DFT results

Crystal & Space group & System & Theory & Remark & Result \\
\hline
TiVTaS$_6$ & P3m1 & - & BEEF-vdW & doubtful: it relaxed to a cell whose proportions differ from the given one's by over 8% & computed band gap E$_g$ 0.00 eV \\
SrCaO$_2$ & R-3m & - & vdW-DF-C09 & - & B$_0$ 110 GPa \\
Na$_2$La$_4$Ta$_2$S$_{11}$O & P1 & - & DFT (r2SCAN) & - & V/N 22.8 Å3/atom \\
InGa$_3$SbAs$_3$ & Pm & - & DFT-PBEsol & - & V/N 25.4 Å3/atom \\
Rb$_2$Li$_2$OBr$_2$ & I4/mmm & - & DFT-PBEsol & without LO-TO splitting & top zone-centre optical mode 423 cm^-1 \\
GaAl$_3$N$_4$ & P-43m & 10 GPa & DFT (r2SCAN) & - & lowest q = 0 optical phonon frequency ν$_{opt}$ (minus sign if imaginary) 259.1 cm^-1; average lattice thermal conductivity at 300 K 162.8 W/m-K; average κ$_L$ at 300 K (isotopically pure) 173.3 W/m-K \\
CsLiNiF$_6$ & P312 & - & hybrid DFT (HSE06) & - & computed band gap E$_g$ 4.63 eV \\
YLuO4 & C2/m & - & DFT-PBEsol & - & ΔH$_f$ -3.03 eV per atom \\
Mg$_4$BiSbN$_6$ & Cm & - & r²SCAN+D3(BJ) & - & highest Γ-point phonon frequency of the simulation cell 726.4 cm^-1; Mg$_2$SbN$_3$–Mg$_2$BiN$_3$ mixing energy (Cmc21 endmembers as reference) 2.362 meV/atom \\
PbMnF$_6$ & R-3 & cell parameters taken from PbReF$_6$ & DFT (r2SCAN) & doubtful: it relaxed to a cell whose proportions differ from the given one's by over 8% & net magnetization 0.38 μB/atom \\
NbIrPb & F-43m & - & DFT (LDA) & - & average electron effective mass 0.23 m0 \\
Al$_4$AsBi$_3$ & R3m & - & hybrid DFT (HSE06) & - & V/N 29.6 Å3/atom \\
Hf$_2$Zr$_2$O & P4/mmm & - & DFT-PBEsol & without LO-TO splitting & top zone-centre optical mode 475 cm^-1 \\
Cd$_3$BeSeTe$_3$ & R3m & - & DFT-PBEsol & - & computed direct band gap 0.459 eV \\
HfZnBi & I4/mmm & - & HISS+SOC & - & density of states within about 0.2 eV of the Fermi energy 0.359 states/eV per atom \\
TiW$_3$ & P2/m & - & rMS-RPBEl & - & V/N 15.8 Å3/atom \\